Crystal	Space group	System	Theory	Remark	Result
hexagonal NiPW	P-62m	relaxed using the r2SCAN functional	LAK + Boltzmann transport with a constant relaxation time	the same calculation in r2SCAN missed its lab check on Hall coefficients for a constant mean free path	normal Hall coefficient at 295 K (low field along a, negative for n-type conduction) -8.85 ×10⁻¹⁰ m³/C; low-field ordinary Hall coefficient RH at 295 K for B ∥ c -9.70 ×10⁻¹⁰ m³/C; directionally averaged low-field Hall coefficient R0 at T = 295 K -9.14 ×10⁻¹⁰ m³/C
orthorhombic B3CoV	Cmcm	r2SCAN-relaxed structure, c < a < b	r2SCAN + Boltzmann transport with a constant mean free path	this method missed its lab check; the mean Hall coefficient's sign depends on the scattering that is assumed; so anisotropic that a polycrystal's value can lie far from the mean	normal Hall coefficient at 295 K (low field along a, negative for n-type conduction) -1.05 ×10⁻¹⁰ m³/C; ordinary RH at 295 K (H ∥ b, low-field limit, negative if electron-like) -2.27 ×10⁻¹⁰ m³/C; low-field ordinary Hall coefficient RH at 295 K for B ∥ c 1.51 ×10⁻¹⁰ m³/C; directionally averaged low-field Hall coefficient R0 at T = 295 K -0.602 ×10⁻¹⁰ m³/C
C14 Ru2Sc	-	relaxed using the r2SCAN functional	PBEsol + Boltzmann transport with a constant relaxation time	the same calculation in r2SCAN missed its lab check on Hall coefficients for a constant mean free path; a component's sign depends on the scattering that is assumed; so anisotropic that a polycrystal's value can lie far from the mean	normal Hall coefficient at 295 K (low field along a, negative for n-type conduction) 2.29 ×10⁻¹⁰ m³/C; low-field ordinary Hall coefficient RH at 295 K for B ∥ c 2.62 ×10⁻¹⁰ m³/C; directionally averaged low-field Hall coefficient R0 at T = 295 K 2.40 ×10⁻¹⁰ m³/C
Heusler AlHfNi2	-	relaxed using the r2SCAN functional	r2SCAN + Boltzmann transport with a constant mean free path	this method missed its lab check; the mean Hall coefficient's sign depends on the scattering that is assumed; the bands' parts of the mean Hall coefficient nearly cancel, so unequal scattering could change even its sign	ordinary Hall effect (OHE) coefficient at 295 K (weak field, negative for electrons) 0.102 ×10⁻¹⁰ m³/C
cubic nickel monohydride (NiH)	Fm-3m	-	r2SCAN + Boltzmann transport with electron-phonon scattering	this method missed its lab check on Hall coefficients for a constant mean free path	ordinary Hall effect (OHE) coefficient at 295 K (weak field, negative for electrons) -0.135 ×10⁻¹⁰ m³/C; 295 K carrier Hall mobility (phonon scattering only) 2.8 cm²/Vs
orthorhombic In2NiY	Cmcm	r²SCAN meta-GGA geometry, axes labelled b, c, a from longest to shortest	r2SCAN + SOC + Boltzmann transport with a constant relaxation time	the same calculation in r2SCAN missed its lab check on Hall coefficients for a constant mean free path	normal Hall coefficient at 295 K (low field along a, negative for n-type conduction) 2.14 ×10⁻¹⁰ m³/C; ordinary RH at 295 K (H ∥ b, low-field limit, negative if electron-like) 2.77 ×10⁻¹⁰ m³/C; low-field ordinary Hall coefficient RH at 295 K for B ∥ c 4.33 ×10⁻¹⁰ m³/C; directionally averaged low-field Hall coefficient R0 at T = 295 K 3.08 ×10⁻¹⁰ m³/C
La5Ni2Al3	Cmcm	r2SCAN structure, axes b < c < a	PBEsol + Boltzmann transport with a constant relaxation time	the same calculation in r2SCAN missed its lab check on Hall coefficients for a constant mean free path; the mean Hall coefficient's sign depends on the scattering that is assumed	normal Hall coefficient at 295 K (low field along a, negative for n-type conduction) 0.508 ×10⁻¹⁰ m³/C; ordinary RH at 295 K (H ∥ b, low-field limit, negative if electron-like) -5.30 ×10⁻¹⁰ m³/C; low-field ordinary Hall coefficient RH at 295 K for B ∥ c -1.73 ×10⁻¹⁰ m³/C; directionally averaged low-field Hall coefficient R0 at T = 295 K -2.17 ×10⁻¹⁰ m³/C
Heusler InNi2Zr	Fm-3m	relaxed using the r2SCAN functional	r2SCAN + Boltzmann transport with a constant relaxation time	this method missed its lab check on Hall coefficients for a constant mean free path; the mean Hall coefficient's sign depends on the scattering that is assumed	ordinary Hall effect (OHE) coefficient at 295 K (weak field, negative for electrons) 0.102 ×10⁻¹⁰ m³/C
monoclinic Ni3Te2	P21/m	r2SCAN-optimized geometry with lattice parameters b < a < c	LAK + Boltzmann transport with a constant mean free path	the same calculation in r2SCAN missed its lab check; a component's sign depends on the scattering that is assumed	directionally averaged low-field Hall coefficient R0 at T = 295 K 1.10 ×10⁻¹⁰ m³/C
hexagonal tantalum digermanide (TaGe2)	P6222	relaxed using the r2SCAN functional	r2SCAN + SOC + Boltzmann transport with a constant relaxation time	the same calculation in r2SCAN missed its lab check on Hall coefficients for a constant mean free path	normal Hall coefficient at 295 K (low field along a, negative for n-type conduction) 1.34 ×10⁻¹⁰ m³/C; low-field ordinary Hall coefficient RH at 295 K for B ∥ c 0.217 ×10⁻¹⁰ m³/C; directionally averaged low-field Hall coefficient R0 at T = 295 K 0.964 ×10⁻¹⁰ m³/C
hexagonal HfOsP	P-62m	relaxed using the r2SCAN functional	LAK + Boltzmann transport with a constant relaxation time	the same calculation in r2SCAN missed its lab check on Hall coefficients for a constant mean free path; a component's sign depends on the scattering that is assumed; so anisotropic that a polycrystal's value can lie far from the mean	normal Hall coefficient at 295 K (low field along a, negative for n-type conduction) -0.317 ×10⁻¹⁰ m³/C; low-field ordinary Hall coefficient RH at 295 K for B ∥ c 15.0 ×10⁻¹⁰ m³/C; directionally averaged low-field Hall coefficient R0 at T = 295 K 4.80 ×10⁻¹⁰ m³/C
B2 MgAu	Pm-3m	r2SCAN structure	r2SCAN + SOC + Boltzmann transport with a constant relaxation time	the same calculation in r2SCAN missed its lab check on Hall coefficients for a constant mean free path	ordinary Hall effect (OHE) coefficient at 295 K (weak field, negative for electrons) -0.486 ×10⁻¹⁰ m³/C
monoclinic BaRh2Si2	P21/c	relaxed using the r2SCAN functional, b the shortest axis and a the longest	PBEsol + Boltzmann transport with a constant relaxation time	the same calculation in r2SCAN missed its lab check on Hall coefficients for a constant mean free path; the mean Hall coefficient's sign depends on the scattering that is assumed; so anisotropic that a polycrystal's value can lie far from the mean	directionally averaged low-field Hall coefficient R0 at T = 295 K -1.39 ×10⁻¹⁰ m³/C
hexagonal Ir3Lu5	P63/mcm	relaxed using the r2SCAN functional	HSE06 + Boltzmann transport with a constant mean free path	the same calculation in r2SCAN missed its lab check; the mean Hall coefficient's sign depends on the scattering that is assumed; may not be converged	normal Hall coefficient at 295 K (low field along a, negative for n-type conduction) -7.19 ×10⁻¹⁰ m³/C; low-field ordinary Hall coefficient RH at 295 K for B ∥ c 3.65 ×10⁻¹⁰ m³/C; directionally averaged low-field Hall coefficient R0 at T = 295 K -3.58 ×10⁻¹⁰ m³/C
cubic yttrium hexaboride (YB6)	Pm-3m	relaxed using the r2SCAN functional	r2SCAN + SOC + Boltzmann transport with a constant mean free path	the same calculation in r2SCAN missed its lab check	ordinary Hall effect (OHE) coefficient at 295 K (weak field, negative for electrons) -2.29 ×10⁻¹⁰ m³/C
Pd15P2	R-3	r2SCAN structure	LAK + Boltzmann transport with a constant relaxation time	the same calculation in r2SCAN missed its lab check on Hall coefficients for a constant mean free path; the mean Hall coefficient's sign depends on the scattering that is assumed	normal Hall coefficient at 295 K (low field along a, negative for n-type conduction) -7.30 ×10⁻¹⁰ m³/C; low-field ordinary Hall coefficient RH at 295 K for B ∥ c -4.78 ×10⁻¹⁰ m³/C; directionally averaged low-field Hall coefficient R0 at T = 295 K -6.46 ×10⁻¹⁰ m³/C
hexagonal NiP2Zr2	P63/mmc	relaxed using the r2SCAN functional	PBEsol + Boltzmann transport with a constant mean free path	the same calculation in r2SCAN missed its lab check	normal Hall coefficient at 295 K (low field along a, negative for n-type conduction) -12.5 ×10⁻¹⁰ m³/C; low-field ordinary Hall coefficient RH at 295 K for B ∥ c -23.7 ×10⁻¹⁰ m³/C; directionally averaged low-field Hall coefficient R0 at T = 295 K -16.3 ×10⁻¹⁰ m³/C
rhombohedral GeRh3Y2	R-3m	relaxed using the r2SCAN functional	PBEsol + Boltzmann transport with a constant relaxation time	the same calculation in r2SCAN missed its lab check on Hall coefficients for a constant mean free path; so anisotropic that a polycrystal's value can lie far from the mean	normal Hall coefficient at 295 K (low field along a, negative for n-type conduction) -1.49 ×10⁻¹⁰ m³/C; low-field ordinary Hall coefficient RH at 295 K for B ∥ c 3.37 ×10⁻¹⁰ m³/C; directionally averaged low-field Hall coefficient R0 at T = 295 K 0.129 ×10⁻¹⁰ m³/C
hexagonal B3Ru7	P63mc	relaxed using the r2SCAN functional	HSE06 + Boltzmann transport with a constant relaxation time	the same calculation in r2SCAN missed its lab check on Hall coefficients for a constant mean free path	normal Hall coefficient at 295 K (low field along a, negative for n-type conduction) 2.42 ×10⁻¹⁰ m³/C; low-field ordinary Hall coefficient RH at 295 K for B ∥ c 7.68 ×10⁻¹⁰ m³/C; directionally averaged low-field Hall coefficient R0 at T = 295 K 4.18 ×10⁻¹⁰ m³/C
koutekite (As2Cu5)	-	r2SCAN-relaxed structure, c < a < b	PBEsol + Boltzmann transport with a constant relaxation time	the same calculation in r2SCAN missed its lab check on Hall coefficients for a constant mean free path	normal Hall coefficient at 295 K (low field along a, negative for n-type conduction) 1.25 ×10⁻¹⁰ m³/C; ordinary RH at 295 K (H ∥ b, low-field limit, negative if electron-like) 0.883 ×10⁻¹⁰ m³/C; low-field ordinary Hall coefficient RH at 295 K for B ∥ c 1.35 ×10⁻¹⁰ m³/C; directionally averaged low-field Hall coefficient R0 at T = 295 K 1.16 ×10⁻¹⁰ m³/C
hexagonal LiLuSn	P63mc	relaxed using the r2SCAN functional	LAK + Boltzmann transport with a constant mean free path	the same calculation in r2SCAN missed its lab check; a component's sign depends on the scattering that is assumed	normal Hall coefficient at 295 K (low field along a, negative for n-type conduction) -2.76 ×10⁻¹⁰ m³/C; low-field ordinary Hall coefficient RH at 295 K for B ∥ c 2.22 ×10⁻¹⁰ m³/C; directionally averaged low-field Hall coefficient R0 at T = 295 K -1.10 ×10⁻¹⁰ m³/C
hexagonal Li2Pd	P6/mmm	relaxed using the r2SCAN functional	r2SCAN + SOC + Boltzmann transport with a constant mean free path	the same calculation in r2SCAN missed its lab check; the lattice has imaginary phonons at 295 K in one or more functionals; so anisotropic that a polycrystal's value can lie far from the mean	normal Hall coefficient at 295 K (low field along a, negative for n-type conduction) -1.67 ×10⁻¹⁰ m³/C; low-field ordinary Hall coefficient RH at 295 K for B ∥ c -3.33 ×10⁻¹⁰ m³/C; directionally averaged low-field Hall coefficient R0 at T = 295 K -2.22 ×10⁻¹⁰ m³/C
rhombohedral Ir2La3	R-3	relaxed using the r2SCAN functional	r2SCAN + SOC + Boltzmann transport with a constant mean free path	the same calculation in r2SCAN missed its lab check; the structure isn't fully relaxed	normal Hall coefficient at 295 K (low field along a, negative for n-type conduction) -0.118 ×10⁻¹⁰ m³/C; low-field ordinary Hall coefficient RH at 295 K for B ∥ c -6.48 ×10⁻¹⁰ m³/C; directionally averaged low-field Hall coefficient R0 at T = 295 K -2.24 ×10⁻¹⁰ m³/C
La3Sn7	Cmmm	r2SCAN structure, axes a < c < b	PBEsol + Boltzmann transport with a constant mean free path	the same calculation in r2SCAN missed its lab check	normal Hall coefficient at 295 K (low field along a, negative for n-type conduction) 2.51 ×10⁻¹⁰ m³/C; ordinary RH at 295 K (H ∥ b, low-field limit, negative if electron-like) -7.01 ×10⁻¹⁰ m³/C; low-field ordinary Hall coefficient RH at 295 K for B ∥ c 10.2 ×10⁻¹⁰ m³/C; directionally averaged low-field Hall coefficient R0 at T = 295 K 1.89 ×10⁻¹⁰ m³/C
cubic Ir4Sn4Sr3	I-43m	relaxed using the r2SCAN functional	r2SCAN + Boltzmann transport with a constant mean free path	this method missed its lab check; the mean Hall coefficient's sign depends on the scattering that is assumed; the bands' parts of the mean Hall coefficient nearly cancel, so unequal scattering could change even its sign	ordinary Hall effect (OHE) coefficient at 295 K (weak field, negative for electrons) 1.13 ×10⁻¹⁰ m³/C
cubic nickel diarsenide	-	relaxed using the r2SCAN functional	r2SCAN + Boltzmann transport with a constant relaxation time	this method missed its lab check on Hall coefficients for a constant mean free path	ordinary Hall effect (OHE) coefficient at 295 K (weak field, negative for electrons) 17.4 ×10⁻¹⁰ m³/C
SrPb	Cmcm	r2SCAN structure, axes c < a < b	PBEsol + Boltzmann transport with a constant mean free path	the same calculation in r2SCAN missed its lab check; a component's sign depends on the scattering that is assumed; so anisotropic that a polycrystal's value can lie far from the mean	normal Hall coefficient at 295 K (low field along a, negative for n-type conduction) -20.4 ×10⁻¹⁰ m³/C; ordinary RH at 295 K (H ∥ b, low-field limit, negative if electron-like) 1.33 ×10⁻¹⁰ m³/C; low-field ordinary Hall coefficient RH at 295 K for B ∥ c -5.66 ×10⁻¹⁰ m³/C; directionally averaged low-field Hall coefficient R0 at T = 295 K -8.25 ×10⁻¹⁰ m³/C
L12 LaTl3	Pm-3m	r2SCAN structure	LAK + Boltzmann transport with a constant mean free path	the same calculation in r2SCAN missed its lab check; the mean Hall coefficient's sign depends on the scattering that is assumed	ordinary Hall effect (OHE) coefficient at 295 K (weak field, negative for electrons) 1.27 ×10⁻¹⁰ m³/C
Au2ScAl	Fm-3m	r2SCAN structure	LAK + Boltzmann transport with a constant relaxation time	the same calculation in r2SCAN missed its lab check on Hall coefficients for a constant mean free path	ordinary Hall effect (OHE) coefficient at 295 K (weak field, negative for electrons) -0.078 ×10⁻¹⁰ m³/C
hexagonal AgMgY	P-62m	relaxed using the r2SCAN functional	HSE06 + Boltzmann transport with a constant relaxation time	the same calculation in r2SCAN missed its lab check on Hall coefficients for a constant mean free path; so anisotropic that a polycrystal's value can lie far from the mean	normal Hall coefficient at 295 K (low field along a, negative for n-type conduction) 3.47 ×10⁻¹⁰ m³/C; low-field ordinary Hall coefficient RH at 295 K for B ∥ c 5.74 ×10⁻¹⁰ m³/C; directionally averaged low-field Hall coefficient R0 at T = 295 K 4.23 ×10⁻¹⁰ m³/C
NiRhP	P-62m	r2SCAN structure	r2SCAN + SOC + Boltzmann transport with a constant relaxation time	the same calculation in r2SCAN missed its lab check on Hall coefficients for a constant mean free path; the mean Hall coefficient's sign depends on the scattering that is assumed	normal Hall coefficient at 295 K (low field along a, negative for n-type conduction) 1.45 ×10⁻¹⁰ m³/C; low-field ordinary Hall coefficient RH at 295 K for B ∥ c -2.72 ×10⁻¹⁰ m³/C; directionally averaged low-field Hall coefficient R0 at T = 295 K 0.059 ×10⁻¹⁰ m³/C
MgRuSn4	I4/mcm	r2SCAN structure	r2SCAN + Boltzmann transport with a constant relaxation time	this method missed its lab check on Hall coefficients for a constant mean free path; the mean Hall coefficient's sign depends on the scattering that is assumed; so anisotropic that a polycrystal's value can lie far from the mean	normal Hall coefficient at 295 K (low field along a, negative for n-type conduction) 12.6 ×10⁻¹⁰ m³/C; low-field ordinary Hall coefficient RH at 295 K for B ∥ c 15.8 ×10⁻¹⁰ m³/C; directionally averaged low-field Hall coefficient R0 at T = 295 K 13.7 ×10⁻¹⁰ m³/C